DFT results

According to PBEsol at r2SCAN's lattice, C(Al) in wurtzite aluminum nitride (charge state 0, Cs symmetry) has a mean separation of the defect's carbon atom from 3 neighbouring nitrogen atoms of 1.477 Å.